Computed values

Formula	Space group	System	Method	Remark	ZPE-uncorrected E_bind(O_i–vacancy) with attraction taken as positive [eV]	Energy released when the vacancy captures an interstitial O atom (positive if exothermic, with r²SCAN zero-point correction) [eV]
nickel disilicide	Fm-3m, cubic	O bound to the Si vacancy, O coordination: 1 Si + 2 Ni	PBEsol on rescaled r²SCAN geometries	not checked against measurements	0.39	0.42